Computed values

bare NiAl(110), recoil ejection of Al from the surface, kick along the outward normal to the Al atom, which has 6 Al-Ni and 4 Al-Al bonds to the surface and is outermost, 0.92 nm² cell at 0 K by r2SCAN molecular dynamics (remark: not checked against measurements) → estimated residual outward kinetic energy of Al after escape, for a recoil energy of 6.623 eV 0.21 eV, estimated residual outward kinetic energy of Al after escape, for a recoil energy of 9.074 eV 2.70 eV